Crystal & Symmetry & System & measured & Functional & Result \\
\hline
Nb$_2$Ta(010) & Cmmm & slab thickness = 13.9 Å & - & HSE06 hybrid DFT & calculated band gap 0.00 eV \\
MnGe2 & I4/mcm & - & - & DFT-LDA & magnetic moment 0.49 Bohr magnetons per atom \\
Ag3AuIn4Sn4 & P-43m & - & - & r2SCAN meta-GGA & average volume per atom 24.7 Å^3/atom \\
Ga6As5Sb & Pmm2 & neutral Sb-on-As antisite (site 2 of 3), 24-atom cell, from the pure elements & - & PET-OMat-S (machine-learned potential) & formation enthalpy 0.55 eV \\
Al$_3$Zr$_2$Hf$_2$ & P6/mmm & niobium substituting for zirconium, 1-in-12 replacement & - & r2SCAN meta-GGA & ΔE$_{sub}$ 0.66 eV \\
TaRhP & P31m & neutral P vacancy (3-fold site), 27-atom cell & - & DFT (PBEsol) & electronic density of states near the Fermi level (within about 0.4 eV) 0.678 states/eV per atom \\
PtSe$_2$ & R-3m & freestanding sheet, 1L nanosheet & - & vdW-DF & electron affinity 4.47 eV \\
NiSbO$_2$ & C222$_1$ & - & - & r2SCAN+rVV10 & electronic density of states near the Fermi level (within about 0.4 eV) 0.128 states/eV per atom; spin polarization near E$_F$ -64.80 %; largest atomic spin magnetic moment 1.053 μB \\
Ag$_7$Pt$_3$(110) & Pmm2 & slab thickness = 6.9 Å & - & r2SCAN meta-GGA & vacuum work function 4.80 eV \\
B2 AlPd & - & tin substituting for palladium, 6.25% Sn substitution & - & HISS & electronic density of states near the Fermi level (within about 0.4 eV) 0.221 states/eV per atom \\
MoW$_2$TaP$_4$ & P3m1 & sulfur substituting for phosphorus (next to 3 Mo and 3 W), 1-in-16 replacement & - & PET-MAD-S 1.6 (machine-learned potential) & ΔE$_{sub}$ 0.79 eV \\
Te(001) & Pm-3m & slab thickness = 9.7 Å & bulk Te (P3121): band gap 0.33 eV (298 K) & HSE06 hybrid DFT & calculated band gap 0.00 eV \\